First-principles data

When Sr₃MgNi₄O₈ [Pmmm, No. 47] is calculated with PBE+U, the highest spin magnetic moment among all atomic sites is 1.720 Bohr magnetons.
Measurements on Cu3AsS4 (phase not stated) find a formation enthalpy of -172.2 kJ/mol, or -0.2231 eV/atom (298 K, EMF). When Cu₃AsS₄ [P4̄3m, No. 215] is calculated with r2SCAN, the formation energy from the elements is -0.03 eV per atom.